compound, space group, case, method, result
FeB-type TiSi, Pnma, -, DFT (LDA), density of states within about 0.2 eV of the Fermi level 0.292 states/eV per atom
Sn3PtSe8, No. 12, biaxially strained by -1% in the (001) plane, rev-vdW-DF2, calculated smallest direct gap 0.728 eV